According to DFT (LDA), TiSn₃S₈ (P3m1, #156) (remark: doubtful: it includes the strain energy of another functional's geometry) has a formation energy of -0.71 eV per atom.

At the r2SCAN+D3(BJ) level, C₂H₈N₂ (P2₁/c, #14) shows a calculated electronic band gap of 4.82 eV.

At the optPBE-vdW level, C₂N₂S₃ (Pnma, #62) (under 2 GPa pressure) shows a harmonic mean of the directional hole effective masses of 2.184 m₀.

According to DFT-HSE06, AgNaIn₂Te₄ (I4̄2m, #121) (same cell size and shape as AgCuIn₂Te₄) has a photon energy at which the absorption coefficient reaches 10 μm⁻¹ of 2.214 eV, a reflectance R at λ = 589 nm of 26.55 %, an index of refraction n for 589 nm light of 3.077, an imaginary refractive index (589 nm) of 0.366, an index of refraction n for 193 nm light of 1.950 and an imaginary refractive index (193 nm) of 2.058.

According to DFT-PBEsol, Fe₅Si (P6̄2m, #189) (+0.5% (0001) biaxial strain) has an electronic DOS in a window of about ±0.2 eV centered on the Fermi energy of 1.147 states/eV per atom, a spin polarization ratio near the Fermi energy of 15.07 %, a max. atomic spin moment m_s of 0.968 Bohr magnetons, a MAE per atom (> 0 for easy axis) of -0.007 meV atom⁻¹, a magneto-crystalline anisotropy energy (MAE) per volume (positive values favour an easy axis) of -0.110 MJ/m³ and a M_orb for the most magnetic atomic species of 0.024 Bohr magnetons.

According to DFT-PBEsol, LiAgPbN2 (P-4m2) has a K_0 of 85 GPa.

According to rev-vdW-DF2, Hf2SnS4Te2 (P3m1) (-0.8% biaxial strain in the (0001) plane) has a cell volume per atom of 25.1 Å³/atom.

At the PET-OMat-S (machine-learned potential) level, PdCoIn₄ (P4/mmm, #123) shows a formation energy of -0.15 eV per atom.